DFT results

| crystal | symmetry | case | functional | net magnetic moment of the vacancy supercell relative to the pristine supercell [μ_B] |
|---|---|---|---|---|
| K4As2Se5 | P21/c | neutral Se vacancy (V_Se) | DFT (r2SCAN) | 0.00 |
| stannite-type ZnCu2SiTe4 | - | neutral Si vacancy (V_Si) | r²SCAN+rVV10 | 0.00 |
| Sc3AsS2 | Immm | neutral Sc vacancy (V_Sc) | r²SCAN+rVV10 | 0.00 |
| thorite (thorium orthosilicate) | - | neutral O vacancy (V_O) | hybrid DFT (HSE06) | 0.00 |
| γ-nickel(II) orthosilicate | - | neutral Ni vacancy (V_Ni) | r²SCAN+U | 0.85 |
| pyrochlore yttrium ruthenate | - | neutral O vacancy (V_O) | DFT (r2SCAN) | 0.00 |
| Ga2Cu3Pd3 | P-4m2 | neutral Ga vacancy (V_Ga) | DFT (r2SCAN) | 0.00 |
| Sn2ZrO6 | P-31m | neutral O vacancy (V_O) | DFT (r2SCAN) | 0.00 |
| tetragonal germanium(IV) sulfide | I-42d | neutral Ge vacancy (V_Ge) | r²SCAN+rVV10 | 0.00 |
| Bi2Sr3Se6 | Cmcm | neutral Se vacancy (V_Se) | HSE06+D3 | 0.00 |
| Al6MnTa6 | R-3m | neutral Ta vacancy (V_Ta) | DFT (r2SCAN) | 0.12 |
| Ca2K2Si2O7 | P-31m | neutral Si vacancy (V_Si) | DFT (r2SCAN) | 0.00 |